Computed values

1. Ge(100)-p(2×2) (clean, buckled dimers), surface Ge atom (bonded to 4 Ge, and to Hf of the adsorbate; 1.7 Å below the adsorbate-free surface's top heavy atom) beside the adsorbed product of the step Hf(NMe2)4 → Hf(NMe2)3* + NMe2*, adsorbed at an areal density of 0.78/nm²: r²SCAN+rVV10 (remark: the product may have lower forms) shortest Ge–Ge bond length 2.45 angstrom, largest bond length d(Ge–Ge) 2.53 angstrom, d(Ge–Hf_ads) 3.20 angstrom